{"formula": "Rh–Cl bond cleavage in adsorbed RhCl on Rh(111), leaving Rh* and Cl*", "xc": "optB88-vdW//rev-vdW-DF2", "remark": "this method puts whole depositions too far uphill", "ΔE_rxn (species adsorbed separately) [eV]": 0.03}
{"formula": "gas-phase dissociative electron attachment e⁻ + Cu(OtBu) → Cu + OtBu⁻", "xc": "r2SCAN-D4//ωB97X-D3(BJ)", "remark": "not checked against measurements", "thermodynamic threshold energy at 0 K [eV]": 0.94}
{"formula": "gaseous SnH3Ph", "xc": "PBE0-D3(BJ)", "permanent electric dipole moment [D]": 0.80, "E(HOMO) [eV]": -7.38, "computed H-L gap [eV]": 6.77, "zero-point vibrational correction [kJ/mol]": 290.0, "standard molar entropy S°_m(298 K) [J/(mol K)]": 379, "strongest infrared absorption peak, harmonic wavenumber [1/cm]": 1934}
{"formula": "Mg-doped rutile TiO2 with 1 Mg replacing Ti and 1 O vacancy per 8 formula units", "case": "(001) film, biaxial strain η = 0%, minimum-energy configuration among those sampled, Cm space group, ideal rutile coordinates with a ≤ b, single domain, strain-clamped, at 0 K", "xc": "r2SCAN+rVV10 with PBEsol's Born charges and ε∞", "remark": "this method missed its lab check; r2SCAN+rVV10 missed a lab check of how strain shifts anatase's soft mode; undoped rutile TiO2 comes out much too soft", "polarisation response to a 1 MV/cm field normal to the film, in the more polarisable sense [μC cm⁻²]": 8.43, "stored energy density at an out-of-plane field of 1 MV/cm in the softer direction [J/cm³]": 4.12}